Relaxed structures from a DFT study of interstitial H in GaAl3P4 (P-43m)

They can include metastable forms and reference structures, such as a clean host or a free molecule. Learned potentials proposed many of the starting structures, and made any amorphous part.

A periodic cell (Al36Ga12HP48, charge -1), relaxed in r2SCAN:
97
Lattice="5.4726 10.9453 5.4726 5.4726 5.4726 -10.9453 -5.4726 10.9453 -5.4726" pbc="T T T"
P 1.284 17.791 -15.039
Al 0.049 13.7 -13.681
P 1.451 15.096 -12.384
P 4.099 17.789 -12.204
Al 2.751 13.699 -10.985
Ga 0.05 16.395 -10.979
Al 2.753 8.215 -10.948
Ga 0.018 10.96 -10.948
Al -2.715 13.689 -10.942
Ga 5.489 16.418 -10.907
Al 2.734 19.176 -10.909
P 4.12 9.594 -9.592
P 1.396 12.335 -9.594
P 4.101 15.045 -9.57
P -1.342 15.059 -9.588
P 1.368 17.79 -9.571
P 4.121 20.544 -9.571
Al 2.753 5.472 -8.206
Al 5.454 8.225 -8.197
Al 2.749 10.948 -8.229
Al -2.715 10.953 -8.208
Al 8.207 11.001 -8.197
Al 0.02 13.689 -8.219
Al 5.474 13.686 -8.214
Al 2.743 16.425 -8.21
Al 5.487 19.166 -8.21
Al 2.759 21.907 -8.204
P 1.409 9.543 -6.874
P -1.321 12.301 -6.868
P 4.114 6.836 -6.83
P 6.854 9.59 -6.844
P 4.109 12.319 -6.85
P 1.375 15.067 -6.84
P 6.854 15.053 -6.848
P 4.116 17.796 -6.848
P 1.382 20.533 -6.846
P 6.86 20.532 -6.844
P 4.128 23.283 -6.848
Ga 0.005 5.475 -5.468
Al -2.716 8.208 -5.474
Al 2.747 8.19 -5.464
Ga 0.046 10.925 -5.506
Ga 5.48 10.952 -5.474
Al 2.748 13.689 -5.479
Al 8.22 13.687 -5.465
Ga 5.481 16.417 -5.477
Ga 10.929 16.418 -5.48
Ga 0.028 16.488 -5.489
Al 2.76 19.17 -5.475
Al -2.556 13.547 -5.275
P 1.387 6.827 -4.086
P -1.33 9.57 -4.131
P 4.109 9.582 -4.11
P 1.407 12.297 -4.137
P 6.851 12.321 -4.099
P 9.585 15.044 -4.098
P 4.111 15.054 -4.105
P -1.355 15.206 -4.112
P 1.406 17.813 -4.097
P 6.86 17.781 -4.114
P 4.125 20.531 -4.107
H -1.448 12.493 -3.997
Al -0.217 13.522 -2.922
Al -2.614 11.091 -2.841
Al 0.048 2.76 -2.715
Al 2.741 5.433 -2.71
Al -2.715 5.476 -2.749
Al 0.013 8.21 -2.74
Al 5.478 8.22 -2.744
Al 2.746 10.952 -2.74
Al 5.481 13.688 -2.736
Al 2.712 16.381 -2.719
Al 5.485 19.138 -2.747
Al 0.018 19.165 -2.734
P 1.299 14.963 -1.462
P -1.341 6.831 -1.375
P 4.099 6.868 -1.39
P 1.372 9.591 -1.367
P 4.107 12.325 -1.373
P 6.854 15.053 -1.367
P -1.351 17.809 -1.356
P 4.103 17.776 -1.383
P 1.384 20.533 -1.365
P 1.471 4.018 -1.302
Ga 0.059 5.437 -0.035
Al 2.743 8.223 -0.001
Ga 5.485 10.961 -0.002
Al 2.717 13.711 -0.036
Ga 0.04 16.383 -0.044
P 1.364 6.861 1.358
P 4.12 9.585 1.366
P 1.393 12.332 1.375
P 6.861 12.321 1.37
P 4.117 15.039 1.366
P 1.382 17.779 1.35
Al 2.752 10.955 2.732
P 4.113 12.329 4.088

A periodic cell (Al36Ga12HP48, atomic moments summing to 0.5 μB), relaxed in r2SCAN:
97
Lattice="5.4726 10.9453 5.4726 5.4726 5.4726 -10.9453 -5.4726 10.9453 -5.4726" pbc="T T T"
P 1.345 17.785 -15.047
Al 0.009 13.681 -13.686
P 1.379 15.048 -12.322
P 4.104 17.787 -12.286
Al 2.744 13.68 -10.952
Ga 0.008 16.418 -10.952
Al 2.739 8.209 -10.947
Ga 0.004 10.948 -10.946
Al -2.732 13.682 -10.947
Al 2.734 19.161 -10.932
P 4.105 9.58 -9.582
P 1.375 12.318 -9.579
P -1.361 15.049 -9.584
P 4.108 15.046 -9.578
P 1.371 17.789 -9.574
P 4.107 20.527 -9.574
Al 5.461 8.214 -8.206
Al 2.738 10.942 -8.214
Al 8.2 10.959 -8.198
Al 0.005 13.684 -8.216
Al 5.474 13.68 -8.208
Al 2.741 16.417 -8.214
Al 5.476 19.155 -8.21
Al 2.741 21.895 -8.208
P 1.376 9.565 -6.851
P -1.361 12.313 -6.855
P 4.101 6.842 -6.844
P 6.844 9.571 -6.844
P 4.101 12.316 -6.848
P 1.376 15.049 -6.845
P 6.844 15.049 -6.844
P 4.103 17.79 -6.848
P 1.374 20.524 -6.843
P 6.843 20.521 -6.843
P 4.108 23.266 -6.844
Ga 0.002 5.475 -5.476
Al -2.733 8.21 -5.473
Al 2.738 8.203 -5.471
Ga 0.007 10.941 -5.483
Ga 5.473 10.946 -5.478
Al 2.743 13.682 -5.472
Al 8.207 13.681 -5.471
Ga 0.02 16.442 -5.494
Ga 5.476 16.421 -5.476
Al 2.744 19.158 -5.475
Al -2.708 13.659 -5.445
P 1.371 6.84 -4.1
P -1.362 9.577 -4.11
P 4.106 9.577 -4.109
P 1.38 12.308 -4.112
P 6.843 12.312 -4.105
P 4.111 15.05 -4.109
P 9.577 15.045 -4.107
P -1.361 15.099 -4.112
P 1.38 17.793 -4.104
P 6.849 17.786 -4.106
P 4.109 20.523 -4.106
H -1.572 12.705 -3.872
Al -2.718 10.964 -2.751
Al -0.026 13.657 -2.765
Al 0.009 2.737 -2.736
Al 2.742 5.464 -2.739
Al 0.002 8.21 -2.738
Al 5.476 8.215 -2.74
Al 2.742 10.943 -2.739
Al 5.476 13.681 -2.739
Al 2.736 16.408 -2.739
Al 8.212 16.415 -2.739
Al 5.474 19.148 -2.742
Al 0.005 19.156 -2.739
Al 2.74 21.889 -2.741
P 1.384 4.095 -1.364
P -1.365 6.84 -1.378
P 4.101 6.851 -1.381
P 1.373 9.578 -1.371
P 4.105 12.316 -1.375
P 1.362 15.04 -1.38
P 6.844 15.049 -1.372
P -1.368 17.795 -1.371
P 4.098 17.787 -1.374
P 1.371 20.524 -1.37
Ga 0.007 5.47 -0.006
Al 2.74 8.21 -0.001
Ga 0.012 10.938 0.01
Ga 5.475 10.948 -0.002
Al 2.737 13.681 -0.006
Ga 0.003 16.416 -0.005
P 1.371 6.847 1.367
P 4.108 9.576 1.366
P 1.376 12.316 1.371
P 6.847 12.315 1.367
P 4.108 15.049 1.364
P 1.377 17.784 1.365
Al 2.74 10.941 2.734
Al 2.74 16.413 2.733
P 4.101 12.317 4.095
Ga 5.463 10.941 5.465

A periodic cell (Al18Ga6HP24, charge +1), relaxed in r2SCAN with forces of up to 0.48 eV/Å left:
49
Lattice="-5.4726 -5.4726 5.4726 -5.4726 5.4726 5.4726 -5.4726 0 -10.9453" pbc="T T T"
P -6.868 1.368 -6.863
Al -8.506 -3.048 -5.754
Ga -5.409 0.094 -5.522
Al -8.235 2.731 -5.489
H -7.671 -1.62 -4.894
P -9.641 -4.164 -4.091
P -9.605 1.37 -4.119
P -6.713 -1.159 -3.969
Al -10.981 -2.726 -2.756
Al -2.752 -0.006 -2.754
Al -10.974 2.747 -2.762
Al -8.259 0.101 -2.659
P -9.595 -1.375 -1.394
P -4.139 -1.372 -1.4
P -12.31 1.314 -1.415
P -9.602 4.093 -1.376
P -6.842 1.412 -1.337
Al -8.213 -2.721 -0.025
Ga -10.96 -0.036 0.004
Ga -5.485 -0.004 -0.005
Al -8.23 2.753 0.015
P -6.868 -1.36 1.344
P -9.601 1.356 1.347
P -9.555 -4.066 1.365
P -12.338 -1.389 1.354
P -4.119 1.36 1.359
P -6.858 4.105 1.366
Al -5.535 -2.756 2.686
Al -10.955 -2.728 2.728
Al -13.692 -0.034 2.726
Al -8.231 -0.007 2.724
Al -2.749 -0.01 2.708
Al -10.951 2.665 2.748
Al -5.496 2.722 2.719
P -6.869 -4.117 4.09
P -9.59 -1.372 4.092
P -4.167 -1.367 4.054
P -12.35 1.346 4.093
P -6.864 1.36 4.086
P -4.127 4.09 4.085
Al -8.25 2.717 5.441
Ga -5.535 5.421 5.444
Al -8.237 -2.753 5.451
Ga -10.963 -0.018 5.46
Ga -5.517 -0.004 5.472
P -6.869 -1.39 6.813
P -9.605 1.36 6.824
P -6.891 4.074 6.821
Al -8.244 -0.037 8.162

A periodic cell (Al18Ga6HP24, charge +1), relaxed in r2SCAN with forces of up to 0.61 eV/Å left:
49
Lattice="-5.4726 -5.4726 5.4726 -5.4726 5.4726 5.4726 -5.4726 0 -10.9453" pbc="T T T"
Al -8.18 -0.026 -8.161
P -6.837 1.377 -6.842
Al -8.204 -2.735 -5.48
Ga -10.922 -0.006 -5.451
Ga -5.469 -0.008 -5.48
Al -8.196 2.722 -5.454
Ga -10.934 -5.429 -5.448
P -9.563 -4.088 -4.095
P -6.843 -1.367 -4.117
P -9.578 1.376 -4.103
Al -8.209 -0.002 -2.751
Al -2.763 0.033 -2.768
Al -10.939 -2.733 -2.739
Al -10.944 2.741 -2.737
P -9.573 -1.367 -1.386
P -4.081 -1.422 -1.446
P -12.316 1.372 -1.381
P -6.833 1.369 -1.393
P -9.57 4.106 -1.378
P -15.009 -1.332 -1.336
Ga -5.496 -0.102 -0.13
Al -8.209 -2.735 -0.023
Ga -10.949 -0.012 -0.027
Al -8.217 2.716 -0.023
P -3.951 1.202 1.137
P -9.586 -4.085 1.345
P -6.834 -1.369 1.345
P -9.58 1.357 1.333
P -6.865 4.138 1.33
P -12.314 -1.362 1.359
P -1.367 -1.359 1.356
H -4.947 2.045 1.651
Al -10.946 -2.728 2.714
Al -5.459 -2.724 2.708
Al -13.677 -0.002 2.732
Al -8.213 0.009 2.69
Al -10.956 2.706 2.689
Al -5.735 3.021 3.025
P -6.81 -4.112 4.057
P -9.567 -1.36 4.072
P -4.11 -1.369 4.102
P -6.861 1.341 4.13
P -12.309 1.366 4.093
Al -8.133 -2.69 5.376
Ga -10.917 0.017 5.445
Al -8.226 2.739 5.48
P -6.84 -1.371 6.838
P -9.575 1.372 6.833
Al -8.198 0.02 8.184

A periodic cell (Al18Ga6HP24, charge +1), relaxed in HSE06 with forces of up to 0.25 eV/Å left:
49
Lattice="-5.4726 -5.4726 5.4726 -5.4726 5.4726 5.4726 -5.4726 0 -10.9453" pbc="T T T"
Al -8.176 -0.016 -8.212
P -9.513 -1.459 -6.87
P -6.825 1.312 -6.818
P -9.568 4.062 -6.839
Al -8.159 -2.815 -5.459
Ga -5.449 -0.05 -5.457
Al -8.177 2.705 -5.488
Ga -10.937 5.433 -5.47
Ga -10.586 -0.37 -5.133
P -9.566 -4.147 -4.107
P -12.328 -1.455 -4.054
P -6.839 -1.403 -4.1
P -4.095 1.34 -4.103
P -9.516 1.362 -4.051
P -12.309 4.06 -4.103
Al -10.921 -2.819 -2.698
Al -13.688 -0.021 -2.727
Al -8.158 -0.042 -2.688
Al -2.737 -0.027 -2.744
Al -10.955 2.706 -2.716
Al -5.462 2.7 -2.738
P -9.561 -1.415 -1.37
P -4.132 -1.375 -1.388
P -12.301 1.313 -1.38
P -6.825 1.354 -1.353
P -9.57 4.072 -1.381
Al -8.197 -2.78 -0.001
Ga -10.947 -0.057 -0.017
Ga -5.478 -0.021 0.004
Al -8.213 2.71 -0.013
P -9.614 1.352 1.324
P -6.852 4.09 1.346
P -12.306 -1.411 1.37
P -6.837 -1.402 1.368
P -4.083 1.332 1.366
Al -8.299 -0.061 2.643
Al -5.493 -2.787 2.736
Al -13.672 -0.04 2.729
Al -10.956 2.7 2.732
Al -5.427 2.765 2.663
P -7.055 1.534 3.896
P -6.832 -4.156 4.102
P -9.568 -1.404 4.106
P -12.316 1.336 4.091
H -6.335 0.586 4.691
Al -8.196 -2.789 5.446
Ga -10.952 -0.025 5.448
Al -8.293 2.775 5.508
P -9.586 1.327 6.842

A periodic cell (Al18Ga6HP24, net moment 1 μB), relaxed in HSE06:
49
Lattice="-5.4726 -5.4726 5.4726 -5.4726 5.4726 5.4726 -5.4726 0 -10.9453" pbc="T T T"
P -6.843 1.364 -6.853
P -9.566 -1.391 -6.839
Al -8.186 -2.768 -5.453
Ga -10.936 -0.016 -5.479
Ga -5.445 0.006 -5.505
Al -8.205 2.727 -5.475
P -9.602 -4.118 -4.113
P -6.83 -1.343 -4.118
P -9.573 1.362 -4.107
Al -10.95 -2.739 -2.742
Al -13.676 -0.007 -2.74
Al -8.21 0.002 -2.735
Al -2.74 -0.015 -2.741
Al -10.944 2.732 -2.746
Al -5.473 2.727 -2.741
P -9.562 -1.389 -1.382
P -4.106 -1.393 -1.386
P -12.303 1.357 -1.379
P -6.839 1.362 -1.37
P -9.561 4.095 -1.392
Al -8.202 -2.738 0.007
Ga -10.932 -0.013 -0.011
Ga -5.464 -0.018 -0.012
Al -8.205 2.734 -0.007
P -9.57 -4.108 1.366
P -12.308 -1.378 1.361
P -6.834 -1.376 1.373
P -9.563 1.357 1.358
P -4.1 1.353 1.364
P -6.839 4.088 1.373
H -12.501 1.736 1.58
Al -5.468 -2.748 2.739
Al -13.662 0.018 2.714
Al -8.203 -0.007 2.734
Al -2.739 -0.015 2.735
Al -10.968 2.702 2.709
Al -5.468 2.718 2.732
P -6.848 -4.116 4.097
P -9.571 -1.383 4.098
P -12.309 1.354 4.129
P -6.837 1.356 4.101
P -4.097 4.089 4.094
Al -8.208 -2.75 5.471
Ga -10.931 -0.024 5.483
Al -8.212 2.722 5.463
Ga -5.484 5.449 5.455
P -6.843 -1.378 6.836
P -9.572 1.359 6.843
P -6.85 4.091 6.835

A periodic cell (Al18Ga6HP24, charge -1), relaxed in HSE06 with forces of up to 0.14 eV/Å left:
49
Lattice="-5.4726 -5.4726 5.4726 -5.4726 5.4726 5.4726 -5.4726 0 -10.9453" pbc="T T T"
P -6.86 1.376 -6.868
P -9.49 -1.458 -6.76
Ga -10.906 -0.039 -5.496
Ga -5.417 0.046 -5.538
Al -8.205 2.73 -5.469
Al -8.039 -2.881 -5.262
P -9.684 -4.121 -4.114
P -6.82 -1.213 -4.132
P -9.595 1.386 -4.108
Al -10.972 -2.725 -2.747
Al -13.678 0.009 -2.729
Al -2.786 -0.041 -2.715
Al -8.207 0.053 -2.737
Al -5.479 2.73 -2.736
Al -10.933 2.764 -2.728
P -4.191 -1.471 -1.457
P -9.536 -1.397 -1.404
P -12.278 1.353 -1.389
P -9.511 4.161 -1.444
P -6.835 -4.12 -1.255
P -6.837 1.383 -1.345
Al -8.193 -2.721 0.036
Ga -10.904 -0.021 -0.034
Ga -5.445 -0.044 -0.036
Ga -0.056 -0.023 -0.019
Al -8.23 2.763 -0.02
P -12.289 -1.375 1.346
P -9.549 1.35 1.345
P -9.563 -4.092 1.376
P -6.814 -1.364 1.397
P -4.107 1.346 1.368
P -6.859 4.083 1.394
H -12.404 1.51 1.47
Al -13.57 0.158 2.627
Al -11.171 2.58 2.555
Al -8.197 0.006 2.741
Al -5.476 2.715 2.74
Al -5.441 -2.721 2.78
Al -2.766 -0.041 2.759
P -6.871 -4.112 4.081
P -9.578 -1.369 4.106
P -6.836 1.361 4.123
P -4.106 4.096 4.104
Al -8.251 2.747 5.441
Al -8.215 -2.748 5.475
Ga -10.935 -0.025 5.528
P -6.857 -1.357 6.83
P -6.874 4.081 6.838
P -9.571 1.375 6.861

A periodic cell (Al18Ga6HP24, net moment 1 μB), relaxed in HSE06:
49
Lattice="-5.4726 -5.4726 5.4726 -5.4726 5.4726 5.4726 -5.4726 0 -10.9453" pbc="T T T"
Al -8.184 -0.039 -8.194
P -9.501 -1.48 -6.853
P -6.823 1.299 -6.813
P -9.563 4.054 -6.841
Al -8.166 -2.821 -5.466
Al -8.197 2.676 -5.474
Ga -10.931 5.428 -5.478
Ga -5.463 -0.06 -5.45
Ga -10.703 -0.312 -5.23
P -9.564 -4.157 -4.101
P -6.839 -1.422 -4.095
P -4.095 1.337 -4.104
P -12.304 4.067 -4.107
P -12.32 -1.487 -4.026
P -9.524 1.324 -4.048
Al -10.921 -2.82 -2.693
Al -8.169 -0.043 -2.703
Al -2.735 -0.026 -2.738
Al -10.954 2.682 -2.733
Al -5.461 2.704 -2.736
P -9.546 -1.426 -1.366
P -4.142 -1.353 -1.37
P -12.3 1.291 -1.379
P -6.839 1.368 -1.354
P -9.586 4.065 -1.382
Al -8.185 -2.773 0.016
Ga -10.949 -0.076 -0.027
Ga -5.49 0.005 0.008
Al -8.221 2.717 -0.005
P -9.621 1.337 1.315
P -6.847 4.121 1.319
P -12.317 -1.418 1.367
P -6.818 -1.399 1.385
P -4.096 1.329 1.389
Al -5.469 -2.796 2.746
Al -13.676 -0.047 2.735
Al -8.28 -0.037 2.654
Al -10.934 2.705 2.732
Al -5.461 2.783 2.658
P -7.105 1.608 3.828
P -6.843 -4.147 4.114
P -9.56 -1.4 4.103
P -12.316 1.352 4.08
H -6.236 0.669 4.705
Ga -10.944 -0.003 5.433
Al -8.206 -2.785 5.475
Al -8.274 2.779 5.477
P -9.568 1.336 6.827
Al -8.209 -0.04 8.207

A periodic cell (Al18Ga6HP24, charge +1), relaxed in DD-RSH-CAM:
49
Lattice="-5.4726 -5.4726 5.4726 -5.4726 5.4726 5.4726 -5.4726 0 -10.9453" pbc="T T T"
Al -8.175 -0.016 -8.212
P -9.512 -1.46 -6.875
P -6.827 1.314 -6.821
P -9.565 4.06 -6.842
Al -8.161 -2.813 -5.461
Ga -5.449 -0.05 -5.457
Al -8.177 2.705 -5.488
Ga -10.937 5.433 -5.47
Ga -10.59 -0.366 -5.137
P -9.564 -4.143 -4.104
P -12.334 -1.456 -4.053
P -6.843 -1.405 -4.097
P -4.092 1.343 -4.101
P -12.311 4.058 -4.101
P -9.515 1.368 -4.05
Al -10.924 -2.816 -2.7
Al -13.688 -0.02 -2.726
Al -8.16 -0.039 -2.69
Al -2.738 -0.027 -2.744
Al -10.956 2.706 -2.716
Al -5.462 2.7 -2.738
P -9.558 -1.418 -1.374
P -4.128 -1.38 -1.39
P -12.304 1.316 -1.381
P -6.827 1.356 -1.356
P -9.567 4.069 -1.384
Al -8.197 -2.78 -0.002
Ga -10.946 -0.058 -0.017
Ga -5.477 -0.022 0.004
Al -8.214 2.709 -0.013
P -9.61 1.354 1.328
P -12.309 -1.414 1.373
P -6.84 -1.405 1.37
P -4.08 1.335 1.368
P -6.854 4.085 1.35
Al -8.295 -0.061 2.646
Al -5.494 -2.786 2.736
Al -13.673 -0.039 2.728
Al -10.956 2.7 2.732
Al -5.426 2.762 2.666
P -7.047 1.527 3.904
P -6.835 -4.154 4.099
P -9.566 -1.406 4.104
P -12.319 1.338 4.088
H -6.338 0.59 4.688
Al -8.196 -2.789 5.445
Ga -10.953 -0.026 5.449
Al -8.29 2.772 5.508
P -9.584 1.329 6.845

A periodic cell (Al18Ga6HP24, net moment 1 μB), relaxed in DD-RSH-CAM:
49
Lattice="-5.4726 -5.4726 5.4726 -5.4726 5.4726 5.4726 -5.4726 0 -10.9453" pbc="T T T"
P -6.846 1.366 -6.855
P -9.563 -1.394 -6.842
Al -8.187 -2.767 -5.454
Ga -10.936 -0.016 -5.48
Ga -5.446 0.005 -5.505
Al -8.205 2.727 -5.475
P -9.599 -4.115 -4.109
P -6.834 -1.347 -4.114
P -9.571 1.365 -4.104
Al -10.95 -2.739 -2.741
Al -8.21 0.003 -2.734
Al -2.74 -0.014 -2.741
Al -10.945 2.732 -2.747
Al -5.473 2.727 -2.741
P -9.56 -1.391 -1.383
P -4.102 -1.396 -1.388
P -12.306 1.36 -1.382
P -6.841 1.365 -1.373
P -9.558 4.091 -1.394
Al -8.203 -2.738 0.008
Ga -10.933 -0.012 -0.01
Ga -5.464 -0.019 -0.012
Al -8.204 2.734 -0.007
P -9.568 -4.106 1.369
P -12.311 -1.381 1.364
P -6.836 -1.379 1.375
P -9.56 1.36 1.361
P -4.098 1.356 1.367
P -6.842 4.086 1.375
H -12.496 1.729 1.575
Al -5.468 -2.748 2.739
Al -13.663 0.016 2.714
Al -8.203 -0.007 2.734
Al -2.739 -0.015 2.735
Al -10.967 2.702 2.709
Al -5.468 2.719 2.732
P -6.85 -4.113 4.094
P -9.568 -1.385 4.095
P -12.312 1.358 4.125
P -6.839 1.359 4.098
P -4.094 4.087 4.092
Al -8.208 -2.75 5.471
Ga -10.932 -0.023 5.482
Al -8.211 2.723 5.464
Ga -5.483 5.45 5.456
P -6.846 -1.38 6.838
P -9.569 1.362 6.845
P -6.852 4.089 6.838
Al -8.204 -0.007 8.205

A periodic cell (Al18Ga6HP24, charge -1), relaxed in DD-RSH-CAM:
49
Lattice="-5.4726 -5.4726 5.4726 -5.4726 5.4726 5.4726 -5.4726 0 -10.9453" pbc="T T T"
P -6.862 1.381 -6.864
P -9.491 -1.463 -6.763
Ga -10.905 -0.039 -5.493
Ga -5.419 0.039 -5.537
Al -8.213 2.73 -5.469
Al -8.034 -2.885 -5.27
P -9.675 -4.112 -4.109
P -6.822 -1.227 -4.124
P -9.592 1.387 -4.1
Al -10.971 -2.724 -2.743
Al -13.676 0.011 -2.733
Al -8.208 0.047 -2.735
Al -2.785 -0.038 -2.718
Al -5.48 2.731 -2.734
Al -10.936 2.771 -2.737
P -4.185 -1.469 -1.46
P -9.536 -1.399 -1.401
P -12.274 1.357 -1.4
P -9.508 4.155 -1.448
P -6.847 -4.114 -1.264
P -6.842 1.384 -1.349
Al -8.196 -2.721 0.041
Ga -10.909 -0.018 -0.028
Ga -5.449 -0.045 -0.036
Ga -0.048 -0.022 -0.016
Al -8.222 2.767 -0.02
P -12.293 -1.387 1.346
P -9.538 1.354 1.341
P -9.566 -4.09 1.379
P -6.819 -1.365 1.404
P -1.412 -1.389 1.361
P -4.103 1.343 1.371
P -6.855 4.087 1.396
H -12.416 1.531 1.483
Al -13.569 0.15 2.622
Al -11.163 2.572 2.555
Al -8.198 0.009 2.743
Al -5.476 2.714 2.736
Al -5.446 -2.725 2.782
Al -2.764 -0.039 2.765
P -6.874 -4.113 4.085
P -9.573 -1.374 4.105
P -6.835 1.361 4.119
P -4.104 4.096 4.094
Al -8.252 2.742 5.439
Al -8.214 -2.749 5.479
Ga -10.935 -0.02 5.519
P -6.857 -1.361 6.835
P -9.572 1.377 6.864

A periodic cell (Al18Ga6HP24, net moment 1 μB), relaxed in DD-RSH-CAM with forces of up to 0.16 eV/Å left:
49
Lattice="-5.4726 -5.4726 5.4726 -5.4726 5.4726 5.4726 -5.4726 0 -10.9453" pbc="T T T"
Al -8.183 -0.038 -8.195
P -9.5 -1.481 -6.859
P -6.825 1.303 -6.816
P -9.56 4.052 -6.842
Al -8.167 -2.819 -5.467
Al -8.196 2.677 -5.475
Ga -10.931 5.429 -5.477
Ga -5.463 -0.061 -5.45
Ga -10.705 -0.31 -5.233
P -9.562 -4.153 -4.098
P -6.843 -1.424 -4.092
P -4.093 1.34 -4.101
P -12.306 4.065 -4.104
P -12.326 -1.488 -4.025
P -9.524 1.33 -4.048
Al -10.922 -2.817 -2.694
Al -8.17 -0.041 -2.705
Al -2.735 -0.026 -2.738
Al -10.955 2.683 -2.733
Al -5.461 2.704 -2.736
P -9.543 -1.428 -1.369
P -4.136 -1.359 -1.372
P -12.302 1.294 -1.379
P -6.842 1.37 -1.357
P -9.584 4.063 -1.384
Al -8.184 -2.774 0.016
Ga -10.947 -0.076 -0.026
Ga -5.489 0.004 0.006
Al -8.22 2.716 -0.004
P -9.615 1.339 1.321
P -6.849 4.115 1.325
P -12.319 -1.421 1.37
P -6.819 -1.402 1.387
P -4.093 1.33 1.39
Al -5.471 -2.797 2.746
Al -13.677 -0.047 2.734
Al -8.276 -0.039 2.658
Al -10.934 2.705 2.733
Al -5.458 2.78 2.66
P -7.101 1.606 3.832
P -6.845 -4.145 4.111
P -9.559 -1.403 4.102
P -12.319 1.353 4.077
H -6.246 0.673 4.694
Ga -10.946 -0.005 5.435
Al -8.206 -2.786 5.474
Al -8.271 2.777 5.481
P -9.567 1.337 6.83
Al -8.209 -0.038 8.208

A periodic cell (Al18Ga6HP24, atomic moments summing to 0.5 μB), relaxed in r2SCAN:
49
Lattice="-5.4726 -5.4726 5.4726 -5.4726 5.4726 5.4726 -5.4726 0 -10.9453" pbc="T T T"
P -6.843 -1.371 -9.56
P -9.562 -1.354 -6.831
P -6.837 1.372 -6.834
Al -8.201 -2.729 -5.47
Ga -10.939 0.01 -5.463
Ga -5.463 0.005 -5.469
Al -8.198 2.743 -5.466
Ga -10.922 5.448 -5.45
P -9.574 -4.092 -4.095
P -12.309 -1.354 -4.087
P -6.832 -1.362 -4.101
P -9.564 1.382 -4.096
Al -10.945 -2.727 -2.724
Al -8.201 0.009 -2.736
Al -2.744 -0.008 -2.744
Al -10.939 2.737 -2.727
Al -5.485 2.742 -2.738
P -6.838 -4.093 -1.369
P -15.034 -1.372 -1.371
P -9.576 -1.352 -1.367
P -4.096 -1.371 -1.366
P -12.309 1.377 -1.362
P -6.845 1.378 -1.365
P -9.571 4.106 -1.362
Al -8.215 -2.731 -0.011
Ga -10.94 0.013 0.009
Ga -5.449 0.024 -0.011
Al -8.211 2.736 0.013
P -6.837 -1.352 1.332
P -9.572 -4.091 1.376
P -12.315 -1.354 1.373
P -9.564 1.363 1.38
P -4.08 1.392 1.354
P -6.838 4.103 1.375
Al -13.68 0.01 2.746
Al -2.738 0.017 2.735
Al -10.934 2.738 2.733
Al -5.461 2.735 2.734
Al -5.506 -2.695 2.771
Al -8.186 -0.016 2.756
H -7.045 -1.783 3.872
P -6.834 -4.147 4.116
P -9.61 -1.349 4.104
P -6.835 1.381 4.112
Al -8.18 -2.694 5.439
Ga -10.952 0.024 5.495
Al -8.211 2.736 5.487
P -9.591 1.393 6.866
Al -8.212 0.018 8.212
